Computed values

## HfZr$_2$CN$_2$ (P$\bar{3}$m1), (10$\bar{1}$0) face, 5.6 Å slab
r²SCAN results
work function: 3.55 eV

## Al3PAs2 (Cm), neutral Al vacancy (site 4 of 6), 36-atom cell
PBE+D3 results
remark: doubtful: the moment doesn't fit the electron count, so bands are partly filled on this k-mesh
net spin moment of the cell: 0.775 μB
largest spin moment on one atom: 0.140 μB

## In$_2$TeSe (R3m), 2D slab, layer count 3
HSE06@PBE results
remark: doubtful
electron affinity: 4.10 eV

## GeSiO4 (P2/c), (001) surface, 4.7 Å film
HSE03 results
calculated band gap: 5.17 eV

## MnP (manganese phosphide) (Pnma), (001) face, 8.7 Å slab
GGA-PBEsol results
mean distance to the nearest neighbour: 2.255 Å
distance between the film's outermost nuclei: 7.963 Å
shortest distance between two atoms: 2.234 Å

## rhombohedral indium oxide, (0001) face, 7.4 Å slab
PBE+D3(BJ) results
ionization potential: 6.66 eV
experimental value: In2O3 (Ia-3): ionisation energy 8.15 eV

## Al$_2$Ge$_2$O$_7$ (C2/c), (001) face, 9.1 Å slab
GGA-PBEsol results
calculated band gap: 3.44 eV

## ZnCo2S4 (Fd-3m), neutral Zn vacancy, 28-atom cell
GGA-PBE results
remark: doubtful
calculated gap between filled and empty levels: 0.000 eV